First-principles data

Within HISS + one-dimensional multiphonon theory with HSE06 coupling, Co on Si's site in 3C-SiC in F-43m (net spin 4 μB at charge -1 and 3 μB at charge -2) (remark: the spin is unsure; other routes probably dominate; such values missed their lab check badly, and real capture can be far faster) is found to have a direct multiphonon capture cross-section at 300 K (electron capture at charge -1) of 1.1e-23 cm².
Ti_{Ga}–V_{O} in β-Ga2O3 in C2/m (on the Ga site with 6 O neighbours at a mean 2.00 Å and the O site with 3 Ga neighbours at a mean 1.87 Å, net spin 1 μB at charge +2 and 0 μB at charge +1, in a metastable form at charge +2) was studied in DD-r²SCAN + one-dimensional multiphonon theory with HSE06 coupling (remark: one charge is never the lowest (negative U); the pair isn't bound at some charges; the host also self-traps holes; the repulsion is overstated; such values missed their lab check badly, and real capture can be far faster), where its direct multiphonon capture cross-section at 300 K (hole capture at charge +1) equals 7e-23 cm².
Within DD-r²SCAN + one-dimensional multiphonon theory with HSE06 coupling, Co_{Al} in α-Al2O3 in R-3c (net spin 2 μB at charge 0 and 3 μB at charge -1, in a metastable form at charge 0) (remark: a lower electronic state was found; from an extrapolated curve; other routes probably dominate; such values missed their lab check badly, and real capture can be far faster) is found to have a direct multiphonon capture cross-section at 300 K (hole capture at charge -1) of 5.8e-21 cm².
Within HSE06 + one-dimensional multiphonon theory, Sc_{Ga}–N_{i} in wurtzite GaN in P6_3mc (net spin 1 μB at charge 0 and 0 μB at charge -1) (remark: other routes probably dominate; depends on where the coupling is taken; such values missed their lab check badly, and real capture can be far faster) is found to have a direct multiphonon capture cross-section at 300 K (hole capture at charge -1) of 1.5e-20 cm², a direct multiphonon capture cross-section at 150 K (hole capture at charge -1) of 9e-21 cm², a direct multiphonon capture cross-section at 450 K (hole capture at charge -1) of 4.8e-20 cm², a direct multiphonon capture coefficient at 300 K (hole capture at charge -1) of 1.5e-13 cm³/s and an activation energy of the capture cross-section near 300 K (hole capture at charge -1) of 0.05 eV.